DFT (r2SCAN) gives Ca2Pd5Au2In (space group P4/mbm, tetragonal) an Im ε_inter at ħω = 3 eV of 10 and an Im ε_inter at ħω = 5 eV of 5.4. DFT (r2SCAN) gives Ag5SeO6 (space group C2/m, monoclinic) an Im ε_inter at ħω = 0.5 eV of 16, an Im ε_inter at ħω = 0.75 eV of 12, an Im ε_inter at ħω = 1 eV of 4.8, an Im ε_inter at ħω = 1.25 eV of 3.2, an Im ε_inter at ħω = 1.5 eV of 2.5 and an Im ε_inter at ħω = 2 eV of 3.0. DFT (r2SCAN) predicts that BaLaCu10 (space group Pmmm) has an Im ε_inter at ħω = 0.5 eV of 105, an Im ε_inter at ħω = 0.75 eV of 64, an Im ε_inter at ħω = 1 eV of 35, an Im ε_inter at ħω = 1.25 eV of 21, an Im ε_inter at ħω = 1.5 eV of 14 and an Im ε_inter at ħω = 2 eV of 9.3. DFT (r2SCAN) predicts that Zr2Ni2Zn3 (space group C2/m, monoclinic) has an Im ε_inter at ħω = 3 eV of 14 and an Im ε_inter at ħω = 5 eV of 8.3. DFT (r2SCAN) predicts that Ba2PdSn6 (space group P-3m1, trigonal) has an Im ε_inter at ħω = 0.5 eV of 46, an Im ε_inter at ħω = 0.75 eV of 55, an Im ε_inter at ħω = 1 eV of 44, an Im ε_inter at ħω = 1.25 eV of 30, an Im ε_inter at ħω = 1.5 eV of 28 and an Im ε_inter at ħω = 2 eV of 21. r2SCAN+rVV10 gives Ba2LaAl2P4 (space group C2/m, monoclinic) an Im ε_inter at ħω = 0.5 eV of 16, an Im ε_inter at ħω = 0.75 eV of 8.4, an Im ε_inter at ħω = 1 eV of 5.0, an Im ε_inter at ħω = 1.25 eV of 2.9, an Im ε_inter at ħω = 1.5 eV of 2.0 and an Im ε_inter at ħω = 2 eV of 3.5. DFT (r2SCAN) predicts that FeRh4CuAl2 (space group P4/mmm, tetragonal) has an Im ε_inter at ħω = 0.5 eV of 21, an Im ε_inter at ħω = 0.75 eV of 19, an Im ε_inter at ħω = 1 eV of 23, an Im ε_inter at ħω = 1.25 eV of 27, an Im ε_inter at ħω = 1.5 eV of 30 and an Im ε_inter at ħω = 2 eV of 26. DFT (r2SCAN) gives ordered Sr0.5Ca0.5Pd (space group P4/mmm, tetragonal) an Im ε_inter at ħω = 0.5 eV of 26, an Im ε_inter at ħω = 0.75 eV of 36, an Im ε_inter at ħω = 1 eV of 42, an Im ε_inter at ħω = 1.25 eV of 34, an Im ε_inter at ħω = 1.5 eV of 25 and an Im ε_inter at ħω = 2 eV of 11. DFT (r2SCAN) predicts that Ni12GaSb3 (space group P4/mmm, tetragonal) has an Im ε_inter at ħω = 0.5 eV of 29, an Im ε_inter at ħω = 0.75 eV of 50, an Im ε_inter at ħω = 1 eV of 52, an Im ε_inter at ħω = 1.25 eV of 52, an Im ε_inter at ħω = 1.5 eV of 47 and an Im ε_inter at ħω = 2 eV of 20. DFT (r2SCAN) gives ordered BaIn2Ga1.5Al0.5 (space group P-4m2, tetragonal) an Im ε_inter at ħω = 3 eV of 14 and an Im ε_inter at ħω = 5 eV of 4.4. DFT (r2SCAN) gives La2Rh3CuSn4 (space group P-4m2) an Im ε_inter at ħω = 0.5 eV of 71, an Im ε_inter at ħω = 0.75 eV of 41, an Im ε_inter at ħω = 1 eV of 28, an Im ε_inter at ħω = 1.25 eV of 18, an Im ε_inter at ħω = 1.5 eV of 14 and an Im ε_inter at ħω = 2 eV of 12. DFT (r2SCAN) gives Dy4NiGa12 (space group Im-3m, cubic) an Im ε_inter at ħω = 0.5 eV of 127, an Im ε_inter at ħω = 0.75 eV of 69, an Im ε_inter at ħω = 1 eV of 58, an Im ε_inter at ħω = 1.25 eV of 51, an Im ε_inter at ħω = 1.5 eV of 36 and an Im ε_inter at ħω = 2 eV of 32. DFT (r2SCAN) predicts that Nb12WSn3 (space group Pmmm, orthorhombic) has an Im ε_inter at ħω = 0.5 eV of 124, an Im ε_inter at ħω = 0.75 eV of 75, an Im ε_inter at ħω = 1 eV of 55, an Im ε_inter at ħω = 1.25 eV of 48, an Im ε_inter at ħω = 1.5 eV of 39 and an Im ε_inter at ħω = 2 eV of 27. DFT (r2SCAN) predicts that La2Rh3Ir3B4 (space group P2/m, monoclinic) has an Im ε_inter at ħω = 3 eV of 15 and an Im ε_inter at ħω = 5 eV of 9.0. DFT (r2SCAN) gives Mg6Ag10In (space group P-31m) an Im ε_inter at ħω = 0.5 eV of 112, an Im ε_inter at ħω = 0.75 eV of 49, an Im ε_inter at ħω = 1 eV of 24, an Im ε_inter at ħω = 1.25 eV of 16, an Im ε_inter at ħω = 1.5 eV of 11 and an Im ε_inter at ħω = 2 eV of 12. DFT (r2SCAN) gives ordered PdSn0.5Ge0.5 (space group P2_1/m, monoclinic) an Im ε_inter at ħω = 3 eV of 14 and an Im ε_inter at ħω = 5 eV of 8.2. DFT (r2SCAN) gives Ag3Au3In (space group P6_3/m, hexagonal) an Im ε_inter at ħω = 0.5 eV of 169, an Im ε_inter at ħω = 0.75 eV of 70, an Im ε_inter at ħω = 1 eV of 37, an Im ε_inter at ħω = 1.25 eV of 21, an Im ε_inter at ħω = 1.5 eV of 12 and an Im ε_inter at ħω = 2 eV of 5.7. DFT (r2SCAN) predicts that Y2Rh4ZnGa3 (space group P-4m2, tetragonal) has an Im ε_inter at ħω = 0.5 eV of 55, an Im ε_inter at ħω = 0.75 eV of 49, an Im ε_inter at ħω = 1 eV of 39, an Im ε_inter at ħω = 1.25 eV of 34, an Im ε_inter at ħω = 1.5 eV of 29 and an Im ε_inter at ħω = 2 eV of 17. DFT (r2SCAN) gives Y6Ru5Pd (space group Immm, orthorhombic) an Im ε_inter at ħω = 0.5 eV of 60, an Im ε_inter at ħω = 0.75 eV of 28, an Im ε_inter at ħω = 1 eV of 18, an Im ε_inter at ħω = 1.25 eV of 15, an Im ε_inter at ħω = 1.5 eV of 15 and an Im ε_inter at ħω = 2 eV of 11. DFT (r2SCAN) predicts that Ba2Pt2Au (space group C2/c, monoclinic) has an Im ε_inter at ħω = 3 eV of 11 and an Im ε_inter at ħω = 5 eV of 7.1. DFT (r2SCAN) predicts that Hf2CuAl (space group Amm2, orthorhombic) has an Im ε_inter at ħω = 0.5 eV of 46, an Im ε_inter at ħω = 0.75 eV of 39, an Im ε_inter at ħω = 1 eV of 33, an Im ε_inter at ħω = 1.25 eV of 23, an Im ε_inter at ħω = 1.5 eV of 18 and an Im ε_inter at ħω = 2 eV of 12. DFT (r2SCAN) predicts that Sr2Rh2Ge (space group Fdd2, orthorhombic) has an Im ε_inter at ħω = 0.5 eV of 44, an Im ε_inter at ħω = 0.75 eV of 36, an Im ε_inter at ħω = 1 eV of 23, an Im ε_inter at ħω = 1.25 eV of 16, an Im ε_inter at ħω = 1.5 eV of 16 and an Im ε_inter at ħω = 2 eV of 14. DFT (r2SCAN) gives ZrCu2 (space group I4/mmm, tetragonal) an Im ε_inter at ħω = 0.5 eV of 44, an Im ε_inter at ħω = 0.75 eV of 35, an Im ε_inter at ħω = 1 eV of 33, an Im ε_inter at ħω = 1.25 eV of 27, an Im ε_inter at ħω = 1.5 eV of 27 and an Im ε_inter at ħω = 2 eV of 26. r2SCAN+rVV10 gives PuSn2Sb (space group P4/mmm, tetragonal) an Im ε_inter at ħω = 3 eV of 16 and an Im ε_inter at ħω = 5 eV of 7.6. DFT (r2SCAN) predicts that ScCu3Zn2 (space group P6_3/mmc, hexagonal) has an Im ε_inter at ħω = 0.5 eV of 89, an Im ε_inter at ħω = 0.75 eV of 61, an Im ε_inter at ħω = 1 eV of 35, an Im ε_inter at ħω = 1.25 eV of 21, an Im ε_inter at ħω = 1.5 eV of 16 and an Im ε_inter at ħω = 2 eV of 12. DFT (r2SCAN) predicts that Sr4Cu3Al (space group Pmm2, orthorhombic) has an Im ε_inter at ħω = 0.5 eV of 60, an Im ε_inter at ħω = 0.75 eV of 36, an Im ε_inter at ħω = 1 eV of 22, an Im ε_inter at ħω = 1.25 eV of 20, an Im ε_inter at ħω = 1.5 eV of 13 and an Im ε_inter at ħω = 2 eV of 9.4. DFT (r2SCAN) gives Y6AsP2Se3 (space group C2/m, monoclinic) an Im ε_inter at ħω = 0.5 eV of 14, an Im ε_inter at ħω = 0.75 eV of 3.5, an Im ε_inter at ħω = 1 eV of 5.6, an Im ε_inter at ħω = 1.25 eV of 5.1, an Im ε_inter at ħω = 1.5 eV of 2.4 and an Im ε_inter at ħω = 2 eV of 1.3. DFT (r2SCAN) predicts that Sc3CoB7 (space group Cmcm, orthorhombic) has an Im ε_inter at ħω = 0.5 eV of 45, an Im ε_inter at ħω = 0.75 eV of 36, an Im ε_inter at ħω = 1 eV of 20, an Im ε_inter at ħω = 1.25 eV of 16, an Im ε_inter at ħω = 1.5 eV of 15 and an Im ε_inter at ħω = 2 eV of 14. DFT (r2SCAN) gives Ca4AgZn3 (space group R-3m, rhombohedral) an Im ε_inter at ħω = 0.5 eV of 56, an Im ε_inter at ħω = 0.75 eV of 12, an Im ε_inter at ħω = 1 eV of 5.9, an Im ε_inter at ħω = 1.25 eV of 4.0, an Im ε_inter at ħω = 1.5 eV of 3.4 and an Im ε_inter at ħω = 2 eV of 5.1. DFT (r2SCAN) predicts that CaLaIn6 (space group P4/mmm, tetragonal) has an Im ε_inter at ħω = 0.5 eV of 55, an Im ε_inter at ħω = 0.75 eV of 62, an Im ε_inter at ħω = 1 eV of 52, an Im ε_inter at ħω = 1.25 eV of 50, an Im ε_inter at ħω = 1.5 eV of 39 and an Im ε_inter at ħω = 2 eV of 18. DFT (r2SCAN) predicts that Sc3MgRh4 (space group R-3m) has an Im ε_inter at ħω = 3 eV of 8.4 and an Im ε_inter at ħω = 5 eV of 13. DFT (r2SCAN) gives Zr5ZnBi3 (space group P6_3/mcm, hexagonal) an Im ε_inter at ħω = 3 eV of 14 and an Im ε_inter at ħω = 5 eV of 14.